Cl⁺ fragment ion production via e⁻ + BiCl2 → BiCl + Cl⁺ + 2e⁻ in the gas phase; r2SCAN-D4//ωB97X-D3(BJ) (remark: not checked against measurements); thermochemical threshold energy at 0 K: 15.83 eV
gas-phase ion-pair formation e⁻ + SiCl2(thf) → SiCl(thf)⁺ + Cl⁻ + e⁻, thf: tetrahydrofuran; r2SCAN-D4//ωB97X-D3(BJ) (remark: not checked against measurements); thermochemical threshold energy at 0 K: 6.54 eV
gas-phase ion-pair formation e⁻ + Mg(NMe2)2 → Mg(NMe2)⁺ + NMe2⁻ + e⁻; r2SCAN-D4//ωB97X-D3(BJ) (remark: not checked against measurements; a ground state's spin is unsure); thermochemical threshold energy at 0 K: 8.87 eV
gas-phase dissociative ionization e⁻ + BCl2(OPh) → BCl2⁺ + OPh + 2 e⁻; B2GP-PLYP-D3(BJ)//ωB97X-D3(BJ) (remark: not checked against measurements; spin-contaminated); thermochemical threshold energy at 0 K: 12.39 eV
gas-phase dissociative electron attachment e⁻ + BCl2(dmp) → BCl2 + dmp⁻, dmp: 3-dimethylaminopropyl; ωB97M-V//ωB97X-D3(BJ) (remark: not checked against measurements); thermochemical threshold energy at 0 K: 5.47 eV
gas-phase dissociative ionization e⁻ + NbMe3 → NbMe2⁺ + CH3 + 2 e⁻; B2GP-PLYP-D3(BJ)//ωB97X-D3(BJ) (remark: not checked against measurements); thermochemical threshold energy at 0 K: 9.35 eV
gas-phase dissociative electron attachment e⁻ + SiF3(OMe) → SiF2(OMe) + F⁻; ωB97M-V//ωB97X-D3(BJ) (remark: not checked against measurements); thermochemical threshold energy at 0 K: 3.71 eV
F⁺ fragment ion production via e⁻ + WF4 → WF3 + F⁺ + 2e⁻ in the gas phase; CCSD(T)//ωB97X-D3(BJ) (remark: not checked against measurements; a ground state's spin is unsure); thermochemical threshold energy at 0 K: 22.78 eV
O⁺ fragment ion production via e⁻ + CrOBr → CrBr + O⁺ + 2e⁻ in the gas phase; r2SCAN-D4//ωB97X-D3(BJ) (remark: not checked against measurements); thermochemical threshold energy at 0 K: 18.88 eV
the gas-phase dissociative electron attachment e⁻ + RuOCl → RuCl⁻ + O; B2GP-PLYP-D3(BJ)//ωB97X-D3(BJ) (remark: not checked against measurements; a ground state's spin is unsure); thermochemical threshold energy at 0 K: 3.47 eV
gas-phase dissociative electron attachment e⁻ + Nb(NtBu)(NEt2) → Nb(NEt2)⁻ + NtBu; PBE0-D3(BJ)//ωB97X-D3(BJ) (remark: not checked against measurements; a ground state's spin is unsure); thermochemical threshold energy at 0 K: 4.56 eV
the gas-phase dissociative ionization e⁻ + MgS → Mg⁺ + S + 2 e⁻; CCSD(T)//ωB97X-D3(BJ) (remark: not checked against measurements); thermochemical threshold energy at 0 K: 9.72 eV